## GdPtSbO6 (P312)
r²SCAN results
slope of Eg versus pressure: 10.8 meV/GPa
theoretical dE_g/d ln V: -1.67 eV
theoretical direct-gap volume deformation potential aV: -2.15 eV
fractional change in magnetic moment per fractional change in volume: 0.02
modulus of hydrostatic compression: 155 GPa

## Al₇Rh (Fm-3m)
r²SCAN results
perceptual lightness L*: 87
color coordinate a*: 1
CIELAB b* (+ yellow, − blue): -2
chroma C*: 2